Computed values

SCAN+rVV10 gives Cd<sub>2</sub>Hg<sub>2</sub>ZnTe<sub>5</sub> (No. 160) (remark: doubtful: it includes the strain energy of another functional's geometry) an energy of formation of -0.30 eV/atom.

revTPSS gives Sr3ZnAl3Si2 (P-62m) an energy of formation of -0.29 eV/atom.

PET-OMAD-S (machine-learned potential) gives Hf<sub>2</sub>W<sub>3</sub>VC<sub>6</sub> (No. 156) an energy of formation of -0.36 eV/atom.

PBEsol gives BaCu<sub>2</sub>InS<sub>4</sub> (No. 121) an energy of formation of -0.80 eV/atom.

WC predicts that Ga<sub>5</sub>PBi<sub>2</sub>Sb<sub>2</sub> (No. 160) (remark: doubtful: it includes the strain energy of another functional's geometry) has an energy of formation of -0.04 eV/atom.

vdW-DF-cx gives VW<sub>2</sub>C<sub>2</sub>N (No. 38) (remark: doubtful: it includes the strain energy of another functional's geometry) an energy of formation of -0.52 eV/atom.

r2SCAN+rVV10 gives TiTa<sub>2</sub>NbC<sub>2</sub> (No. 6) an energy of formation of -0.71 eV/atom.

r²SCAN gives SrAuZn<sub>2</sub>Ga (No. 44) an energy of formation of -0.46 eV/atom.

vdW-DF2 gives Cs<sub>2</sub>RbMg<sub>3</sub>H<sub>9</sub> (No. 166) an energy of formation of -0.40 eV/atom.

HSE06 gives MoIrAl (No. 74) an energy of formation of -0.40 eV/atom.

HSE06 gives MAX-phase V<sub>2</sub>GeC an energy of formation of -0.60 eV/atom.

HSE06 gives CuAuIn (No. 74) an energy of formation of -0.09 eV/atom.

SevenNet-0 (machine-learned potential) predicts that Na<sub>4</sub>PdPtSe<sub>4</sub> (No. 8) has an energy of formation of -0.83 eV/atom.

MACE-MPA-0 (machine-learned potential) predicts that Cu<sub>4</sub>SO<sub>3</sub> (No. 121) has an energy of formation of -0.52 eV/atom.

PBEsol predicts that Ca<sub>2</sub>MgSe<sub>3</sub> (No. 164) has an energy of formation of -1.77 eV/atom.

GAM predicts that CaTlO<sub>6</sub>Br (No. 149) has an energy of formation of -0.37 eV/atom.